Calculated properties

compound  symmetry  case  method  remark  formation energy [eV]
Ba2AgGa4Ge3  P-4m2  neutral Ga self-interstitial (Ga_i), 30-atom cell, from the pure elements  DFT (LDA)  doubtful: it includes the strain energy of another functional's geometry  1.0
SrPdMnGe2  I-4m2  neutral missing Pd atom (v_Pd), 25-atom cell, from the pure elements  DFT-r2SCAN  -  2.1
TiWMo2Si8  P4/mmm  neutral missing Si atom (v_Si) (next to 1 Mo, 5 Si and 4 Ti), 48-atom cell, from the pure elements  DFT-PBEsol  -  2.8
Ga2Al4N3P3  Cm  neutral missing Ga atom (v_Ga) (3-fold site), 24-atom cell, from the pure elements  DFT-HSE06  doubtful: it includes the strain energy of another functional's geometry  5.3
HfTaPd6  P63/mmc  neutral Pd on the Ta site (Pd_Ta), 48-atom cell, from the pure elements  DFT-r2SCAN  -  0.2
PtPd2Te3Se3  -  neutral Pd on the Te site (Pd_Te) in a sheet, 36-atom cell, from the pure elements  DFT-PBEsol  -  1.5
Ag2GaGeTe4  I-4  neutral missing Ga atom (v_Ga), 32-atom cell, from the pure elements  PET-OMat-S (machine-learned potential)  -  0.5
Pb3SnS4  R-3m  neutral Sn on the Pb site (Sn_Pb) (site 1 of 2), 32-atom cell, from the pure elements  mBEEF  doubtful: it includes the strain energy of another functional's geometry  0.4
Sr3Pt4Zn4  Immm  neutral Zn on the Pt site (Zn_Pt) (3-fold site), 33-atom cell, from the pure elements  AM05  doubtful: it includes the strain energy of another functional's geometry  0.9
K2NaCoN6O12  Fm-3  neutral O vacancy, 44-atom cell, from the pure elements  DFT-HSE06  -  2.1
Ba5Mg4In4  P-1  neutral H interstitial (H_i), 26-atom cell, from the pure elements  vdW-DF-cx  doubtful: it includes the strain energy of another functional's geometry  -0.9
Ti5GaSi2  I4/mcm  neutral missing Ga atom (v_Ga), 32-atom cell, from the pure elements  r2SCAN+D3(BJ)-ATM  doubtful: it includes the strain energy of another functional's geometry  4.0
Ca4HfNb3N8  R-3m  neutral C interstitial, 32-atom cell, from the pure elements  DFT-HSE06  doubtful: it includes the strain energy of another functional's geometry  3.7
Hf3S3Se2Te  -  neutral S on the Se site (S_Se) (site 1 of 2) in a sheet, 27-atom cell, from the pure elements  DFT-HSE06  -  -0.3
HfMoN2  P-6m2  neutral B interstitial (B_i), 32-atom cell, from the pure elements  MACE-MPA-0 (machine-learned potential)  -  -0.5
MgCu2Zn4  I4/mmm  neutral Zn vacancy, 28-atom cell, from the pure elements  r2SCAN+D3(BJ)-ATM  -  0.5